Computed values

According to PBEsol on HSE06 geometries, Ir(In) in bixbyite indium sesquioxide (Ia-3) (charge +1, spin 1/2, on the In site with 6 O at a mean 2.18 Å, about Ci symmetry, nucleus: In with 6 O at 2.11 to 2.22 Å, 3.83 Å from the atom with the most spin, mean of 4 alike) has a quadrupolar coupling constant C_Q of ¹¹⁵In of -131 MHz and a Voronoi spin population of the atom of 0.001 electrons.